When Mg on Hf's site next to N on O's site in monoclinic HfO2 [P21/c] is calculated with r2SCAN, the metastable (-1/0) charge transition level above the VBM is 1.86 eV, the metastable (-2/-1) charge transition level above the VBM is 1.55 eV and the metastable (-3/-2) charge transition level above the VBM is 1.84 eV.